First-principles data

hybrid DFT (HSE06) gives Au incorporated on the In sublattice in GaInZnO4 [R3m, No. 160] a nearest-neighbour Au–O distance, charge state +2 of 2.01 Å, a displacement of Au from the lattice site in charge state +2 of 0.02 Å, a nearest-neighbour Au–O distance, charge state +1 of 2.02 Å, a displacement of Au from the lattice site in charge state +1 of 0.01 Å, a nearest-neighbour Au–O distance, charge state 0 of 2.03 Å and a displacement of Au from the lattice site in charge state 0 of 0.02 Å.

DFT (PBEsol) gives the Σ49 (853)[-111] symmetric tilt grain boundary in fcc Cu (remark: the same calculation in r2SCAN missed its lab check) a GB energy of 1.010 J m⁻².

PBEsol ΔSCF on r2SCAN geometries predicts that Ga incorporated on the In sublattice in bixbyite In2O3 [Ia-3, No. 206] (charge 0, on the In site with 6 O at 2.18 Å, atom: O with 1 Ga at 2.05 Å and 3 In at 2.15 to 2.23 Å, 2.0 Å from the defect) (remark: such values missed their lab check) has a ΔBE(O 1s) vs. defect-free bulk of -0.05 eV.

HSE06 on r2SCAN geometries gives silicon (space group Fd-3m) substitutionally doped with boron to 7.7×10²⁰ atoms/cm³ (1.56 atomic percent) (neutral dopants on a regular lattice, r2SCAN cell of the dopant-free crystal, SOC off) (remark: this method missed its lab check) a computed host band gap change from the same number of free holes alone (jellium countercharge, no dopant atoms) of -0.007 eV, an optical effective mass for the same hole doping modelled by a uniform neutralising background instead of dopants of 0.367 m0 and an unscreened free-carrier plasma energy of the dopant-free host under p-type jellium doping to the same carrier concentration of 1.70 eV.